Crystal; Symmetry; Functional; Unscreened plasma energy of the conduction electrons [eV]; Smallest eigenvalue of the unscreened plasma frequency tensor [eV]; Localised surface plasmon Q factor (−ε1/ε2) for 633 nm light; Opaque-surface solar absorptance α_sol [%]; Visible transmittance T_vis at a film thickness of 10 nm [%]; Hyperbolic bandwidth [eV]
CaPd6Au5; Immm; DFT (r2SCAN); 4.58; 4.31; 0.24; 39; 26; 0.00